rev-vdW-DF2 predicts that the band of the Si-O stretch of O bonded to Hf and Si (mixed with the Hf-O stretch of O bonded to Hf and Si; one mode per cell) at the reacting site after the step O-HfBr3* + H2S → O-HfBr2(SH)* + HBr (earlier: HfBr4 binds at O-H and loses Br as HBr) on SiO2(101) (α-cristobalite, 4.9 single silanols/nm²) (simulation cell of 1.6 nm²) (remark: such values missed their lab check in r2SCAN+rVV10; the product may have lower forms) has a vibrational frequency in the harmonic approximation of 993 cm-1.